Computed values

crystal	space group	functional	result
barium silver protactinium sulfide Ba2AgPaS5	Cmc2_1	r2SCAN+rVV10	nearest neighbours (Ag–S) 2.45 Å; nearest neighbours (Pa–S) 2.55 Å; nearest neighbours (Ba–S) 3.02 Å
hafnium aluminum phosphide Hf4AlP	P4/mcc	r2SCAN	nearest neighbours (Al–Al) 2.63 Å; nearest neighbours (P–P) 2.63 Å; nearest neighbours (Hf–P) 2.75 Å
sodium calcium titanium oxide Na2CaTiO4	I-42m	r2SCAN	nearest neighbours (Ti–O) 1.83 Å; nearest neighbours (Ca–O) 2.25 Å; nearest neighbours (Na–O) 2.29 Å
Zr3RuIr2Ga3	P-62m	r2SCAN	nearest neighbours (Ru–Ga) 2.60 Å; nearest neighbours (Ir–Ga) 2.69 Å; nearest neighbours (Zr–Ir) 2.80 Å